DFT results

compound & space group & functional & bulk elastic modulus [GPa] \\
\hline
tetragonal Ag3 Pt2 & I4/mmm & EAM (force field) & 150 \\
cubic Co2 Mg1 Zr1 & Fm-3m & EAM (force field) & 136 \\
orthorhombic Ge1 Ir1 Zr1 & Pnma & HSE06 & 205 \\
trigonal ordered Cd0.25Zn0.75S0.5Te0.5 & P3m1 & PBEsol & 57 \\
orthorhombic ordered In0.25Ga0.5Al0.25P0.5As0.5 & Fmm2 & SevenNet-0 (machine-learned potential) & 67 \\
orthorhombic Mn2 Si2 Sr1 & Fmmm & r²SCAN & 68 \\
orthorhombic Fe4 Ga1 V1 W2 & Pmmm & PET-OMat-S (machine-learned potential) & 195 \\
orthorhombic P1 Sb2 Y3 & Fmmm & HSE06 & 70 \\